Calculated properties

| compound | method | remark | binding energy (at its deepest site, against the free atom, positive if bound) [eV] | energy relative to the free atom (at the transition state for passing through) [eV] | energy relative to an adatom on the pristine sheet (at its deepest site) [eV] | energy relative to an adatom on the pristine sheet (at the transition state for passing through) [eV] |
|---|---|---|---|---|---|---|
| isolated Sn atom on substrate-free 1H-WS2 single layer with a same-side S vacancy pair on nearest-neighbour sites of the upper face | HSE06+rVV10 on r2SCAN+rVV10 geometries | the same calculation in r2SCAN+rVV10 missed its lab check | 3.44 | 2.51 | -2.45 | 3.49 |